DFT results

[TASK] Ge dangling bond backed by Si_2Ge, with added F, in the interface region of SiO₂ on a strain-relaxed Si₀.₅Ge₀.₅(001) substrate, 0.5 Å into the Si0.5Ge0.5 from interface 2 (remark: one site in one model; shallow levels aren't counted; a lower structure may be missing): stable charge across the gap of Si0.5Ge0.5 = 0.00 e